DFT results

With DFT-r2SCAN, we obtain for In3Ga3As2Bi4 (Pmm2) a density of 6.704 g/cm³, a mean distance to the closest neighbouring atom of 2.712 angstrom, a lattice parameter along the a axis of 4.463 angstrom, a b-axis length of 4.474 angstrom, a lattice parameter c of 19.10 angstrom and a ⟨d⟩ from the Bi site to its 4 NNs of 2.806 angstrom.
With DFT-HSE06, we obtain for ZnInAlSe2S2 (C2) a computed E_g of 2.7 eV.
Calculations on ZrTiGe (P-62m) with TPSS yield an electronic DOS in a window of about ±0.2 eV centered on the Fermi energy of 0.604 states/eV per atom.
With TASK, we obtain for Sn2GeSi (R3m) an effective mass of electrons of 0.03 mₑ.
Calculations on Au4Se4Br3Cl (P1) with PET-OMAD-S+D3(BJ) (machine-learned potential) yield a Voigt–Reuss–Hill shear modulus of 11.57 GPa, a Young's modulus E in the Hill approximation of 30.62 GPa, a maximum phonon frequency at Γ (simulation cell) of 311.6 cm⁻¹, a mixing enthalpy with respect to P-1 AuSeCl and P-1 AuSeBr of 0.919 meV per atom, an isotropic Poisson ratio (VRH) of 0.323 and a polycrystalline longitudinal elastic wave velocity v_l of 2.392 km s⁻¹.
With DFT-HSE06, we obtain for ScTiAu2 (P4/mmm) a net magnetic moment μ of 0.4 μB/atom.
With PET-OMAD-S (machine-learned potential), we obtain for Pt3Si2 (P-3m1) a ΔE_f of -0.6 eV per atom.
With HISS, we obtain for Ni2CuAuSn8 (I4/mmm) a computed E_g of 0.0 eV.
Calculations on WTaNb2C2 (P3m1) with DFT-PBEsol yield an average volume per atom of 13 Å³/atom.
With MACE-MPA-0 (machine-learned potential), we obtain for Cs2AsOF5 (I4mm) a bulk modulus of 15 GPa.
Calculations on stannite CuZn2InS4 (I-42m) with PBEsol+D3(BJ) yield a computed E_g of 1.1 eV.
With DFT-PBEsol, we obtain for Ag2CdO4 (I41/a) a lowest optical phonon frequency at Γ (imaginary shown as negative) of 88.40 cm⁻¹.